Computed values

Q: What does PW91 give for GaBP₂ (space group P3m1, trigonal) (-1% biaxial strain parallel to (0001))?
A: The strain energy per atom is 2.522 meV/atom and the direction-averaged in-plane stress σ_ip (positive for tension) is -2.458 GPa.

Task: estimate the PET-OMAD-S (machine-learned potential) result for GeSi₄C₅ (space group Cm, monoclinic) (+1.5% axial strain in the [010] direction).
Answer: strain energy per atom 2.914 meV/atom and uniaxial stress (tension positive) 5.871 GPa